{"formula": "HfSnSi2O8", "sg": "#82", "xc": "SevenNet-0 (machine-learned potential)", "remark": "without LO-TO splitting", "maximum zone-center phonon frequency (no LO-TO splitting) [cm-1]": 852}
{"formula": "CdSO3", "sg": "#11", "case": "in the PbSO3 lattice", "xc": "SevenNet-0 (machine-learned potential)", "remark": "without LO-TO splitting", "maximum zone-center phonon frequency (no LO-TO splitting) [cm-1]": 916}
{"formula": "InGa2AlS6", "sg": "#146", "xc": "DFT-PBEsol", "remark": "without LO-TO splitting", "maximum zone-center phonon frequency (no LO-TO splitting) [cm-1]": 373}
{"formula": "TaNbBi2", "sg": "#44", "xc": "DFT-PBEsol", "remark": "without LO-TO splitting", "maximum zone-center phonon frequency (no LO-TO splitting) [cm-1]": 214}